Computed values

At the HSE06 ΔSCF on r2SCAN+rVV10 geometries level, a surface Hf atom (bonded to 4 F and 4 O; 2.2 Å below the adsorbate-free surface's top heavy atom) beside intact adsorbed acetic acid on fluorinated (-111) surface of monoclinic HfO2 with 18.3 F atoms per nm² (coverage 0.76 per nm²) (remark: its lab check passed, but had no case like this; the surface is metastable, as it has a lower form; a bond of the surface opens; less sure for a transition metal in a compound) shows a Hf 4f7/2 chemical shift referenced to the substrate's own Hf 4f7/2 line of 0.94 eV.